Simulation summary

## beta-trisilicon tetranitride, Fe substituting for Si, charge -2, 4 unpaired electrons, no free-carrier scattering, 1e20 defects/cm³
PBEsol (partly with r2SCAN force constants) + T-matrix and Boltzmann transport results
remark: the same calculation in r2SCAN missed its lab check on dopants that give free carriers; the defect's scattering is probably a little low; leaves out scattering by the defect's spin or reorientation; this method makes the pure crystal's conductivity far too high; sensitive to a small gap between the defect's levels
mean phonon-defect scattering rate from the force-constant change alone (2 THz): 1.7 ns⁻¹
mean phonon-defect scattering rate from the force-constant change alone (3 THz): 21 ns⁻¹
mean phonon-defect scattering rate from the force-constant change alone (4 THz): 140 ns⁻¹
mean phonon-defect scattering rate from the force-constant change alone (6 THz): 220 ns⁻¹
mean phonon-defect scattering rate from the force-constant change alone (8 THz): 180 ns⁻¹
mean phonon-defect scattering rate from the force-constant change alone (12 THz): 130 ns⁻¹

## AlN [P63mc], ordered alloy with Sn on 1 of 8 Al sites, wurtzite structure, neutral Al7SnN8 cell of symmetry P3m1, in shear on (10-10) along [-12-10], other stresses relaxed
r²SCAN results
remark: run without spin, though a magnetic state lies lower at the highest stress; on a coarse k-mesh that may miss the band edges
band gap (from the highest filled to the lowest empty level, so zero if the guest adds carriers, at r2SCAN's highest stress): 0.00 eV

## gas-phase dissociative ionization e⁻ + LaCl3(OMe2) → LaCl2(OMe2) + Cl⁺ + 2 e⁻
B2GP-PLYP-D3(BJ)//ωB97X-D3(BJ) results
remark: not checked against measurements
thermochemical threshold energy at 0 K: 18.47 eV

## non-crystalline In–Ga–Zn oxide with [In]:[Ga]:[Zn] = 1:4:1, Ga atom (bonded to 4 O; 2.58 Å from the defect) at interstitial H (charge +1; as a hydroxyl; nearest metals Ga at 2.4 Å, Ga at 2.6 Å, In at 2.6 Å, Ga at 2.8 Å and Ga at 2.9 Å)
r²SCAN results
remark: not checked against measurements; a learned potential made the glass; includes a lasting rearrangement of the glass; without the cell's charged background, about 0.2 eV higher per unit of positive charge; with the core hole its sign may differ
initial-state Ga 1s binding-energy shift (relative to its element's mean in the defect-free film): 0.02 eV
initial-state Ga 1s binding-energy shift (relative to the same atom without the defect): 0.13 eV